## BiSbSTe$_{2}$ (R3m, #160), two-dimensional structure, 1 layer
r2SCAN+rVV10 results
mean electron mass: 0.11 electron masses

## CsLiAu2S2 (C2/m)
mBJ results
mean electron mass: 0.45 electron masses